DFT results

formula	system	theory	remark	min. Ti-N bond distance [angstrom]	maximum bond distance r_max(Ti–N) [angstrom]	d(Ti–H) [angstrom]
bare TiN(100)	surface Ti atom (bonded to 5 N and H; 0.1 Å below the adsorbate-free surface's top heavy atom) beside intact adsorbed SiHCl3, coverage 0.86 per nm²	r2SCAN+rVV10	at best metastable, as a reacted form is lower	2.02	2.27	2.16